Calculated properties

gas-phase ion-pair formation e⁻ + SnH3(NMe2) → SnH3⁻ + NMe2⁺ + e⁻ | CCSD(T)//ωB97X-D3(BJ) (remark: not checked against measurements; a ground state's spin is unsure; the ion is taken intact, though it has a lower isomer) | thermochemical threshold Eth(0 K) 9.68 eV
electron-induced heterolysis HfCl3(OH) → HfCl3⁺ + OH⁻ in the gas phase | r²SCAN-D4//ωB97X-D3(BJ) (remark: not checked against measurements) | thermochemical threshold Eth(0 K) 11.84 eV
fragmentation of gaseous SiO(OH) into SiO and OH⁻ upon electron capture | r²SCAN-D4//ωB97X-D3(BJ) (remark: not checked against measurements) | thermochemical threshold Eth(0 K) 1.23 eV
gas-phase electron-impact dissociative ionization e + TiCl3I → TiCl3⁺ + I + 2e | CCSD(T)//ωB97X-D3(BJ) (remark: not checked against measurements; some of this molecule's thresholds have a large triples correction) | thermochemical threshold Eth(0 K) 11.34 eV
gas-phase DEA reaction GaF3(C2H4) + e⁻ → GaF2(C2H4) + F⁻ | CCSD(T)//ωB97X-D3(BJ) (remark: not checked against measurements) | thermochemical threshold Eth(0 K) 2.04 eV
gas-phase dissociative ionization e⁻ + IrCp(CO)(py) → Ir(CO)(py) + Cp⁺ + 2 e⁻, py: pyridine | ωB97M-V//ωB97X-D3(BJ) (remark: not checked against measurements) | thermochemical threshold Eth(0 K) 11.39 eV
gas-phase dissociative electron attachment e⁻ + Si(NMe2)3 → Si(NMe2)2 + NMe2⁻ | B2GP-PLYP-D3(BJ)//ωB97X-D3(BJ) (remark: not checked against measurements) | thermochemical threshold Eth(0 K) 1.56 eV
V(SH)2⁻ formation through loss of neutral SH in DEA to gaseous V(SH)3 | r²SCAN-D4//ωB97X-D3(BJ) (remark: not checked against measurements) | thermochemical threshold Eth(0 K) 1.49 eV
gas-phase electron-impact dissociative ionization e + AsF2Cl → AsFCl⁺ + F + 2e | PBE0-D3(BJ)//ωB97X-D3(BJ) (remark: not checked against measurements) | thermochemical threshold Eth(0 K) 13.47 eV
gas-phase dissociative ionization e⁻ + Si(OH)(OtBu) → Si(OH) + OtBu⁺ (rearranged) + 2 e⁻ | PBE0-D3(BJ)//ωB97X-D3(BJ) (remark: not checked against measurements) | thermochemical threshold Eth(0 K) 10.54 eV
dissociative ionization of gaseous Sc(SH)2 by electron impact to give Sc(SH) + SH⁺ + 2 e⁻ | PBE0-D3(BJ)//ωB97X-D3(BJ) (remark: not checked against measurements; a ground state's spin is unsure) | thermochemical threshold Eth(0 K) 14.19 eV
Cl⁺ fragment ion production via e⁻ + MoF3Cl3 → MoF3Cl2 + Cl⁺ + 2e⁻ in the gas phase | CCSD(T)//ωB97X-D3(BJ) (remark: not checked against measurements; some of this molecule's thresholds have a large triples correction) | thermochemical threshold Eth(0 K) 14.51 eV
reaction AlH(SH)(g) + e⁻ → Al(SH)⁻(g) + H(g) | ωB97M-V//ωB97X-D3(BJ) (remark: not checked against measurements) | thermochemical threshold Eth(0 K) 1.47 eV
gas-phase dissociative electron attachment e⁻ + MoMeCl5 → MoCl5 + CH3⁻ | ωB97M-V//ωB97X-D3(BJ) (remark: not checked against measurements) | thermochemical threshold Eth(0 K) 0.27 eV
reaction WFCl5(g) + e⁻ → WCl5⁻(g) + F(g) | B2GP-PLYP-D3(BJ)//ωB97X-D3(BJ) (remark: not checked against measurements) | thermochemical threshold Eth(0 K) 0.60 eV
polar dissociation of CF2ClCF2Cl(g) to CF2Cl⁺ + CF2Cl⁻ by electron collision, parent molecule: 1,2-dichlorotetrafluoroethane | r²SCAN-D4//ωB97X-D3(BJ) (remark: not checked against measurements) | thermochemical threshold Eth(0 K) 10.09 eV
gas-phase DEA reaction ReF5 + e⁻ → ReF4 + F⁻ | B2GP-PLYP-D3(BJ)//ωB97X-D3(BJ) (remark: not checked against measurements) | thermochemical threshold Eth(0 K) 0.71 eV
the gas-phase dissociative electron attachment e⁻ + PH2F → PHF + H⁻ | r²SCAN-D4//ωB97X-D3(BJ) (remark: not checked against measurements) | thermochemical threshold Eth(0 K) 2.50 eV
gas-phase dissociative ionization e⁻ + B(allyl)Me2 → BMe2⁺ + allyl + 2 e⁻ | B2GP-PLYP-D3(BJ)//ωB97X-D3(BJ) (remark: not checked against measurements) | thermochemical threshold Eth(0 K) 9.67 eV
the gas-phase dissociative electron attachment e⁻ + ZrCl2(OH) → ZrCl(OH)⁻ + Cl | ωB97M-V//ωB97X-D3(BJ) (remark: not checked against measurements) | thermochemical threshold Eth(0 K) 4.30 eV
GeH2⁻ formation from gaseous GeH2(NH3) by electron-induced dipolar dissociation with loss of NH3⁺ | PBE0-D3(BJ)//ωB97X-D3(BJ) (remark: not checked against measurements) | thermochemical threshold Eth(0 K) 9.83 eV
e + SiF3(OSiH3) → SiH3O + SiF3+ + 2e (dissociative ionization, gas phase) | r²SCAN-D4//ωB97X-D3(BJ) (remark: not checked against measurements) | thermochemical threshold Eth(0 K) 15.10 eV
e + Pd(O2CH)2 → O2CH + Pd(O2CH)+ + 2e (dissociative ionization, gas phase) | ωB97M-V//ωB97X-D3(BJ) (remark: not checked against measurements) | thermochemical threshold Eth(0 K) 12.40 eV
gas-phase dissociative electron attachment e⁻ + ZnEt(NMe2) → ZnEt + NMe2⁻ | B2GP-PLYP-D3(BJ)//ωB97X-D3(BJ) (remark: not checked against measurements) | thermochemical threshold Eth(0 K) 2.45 eV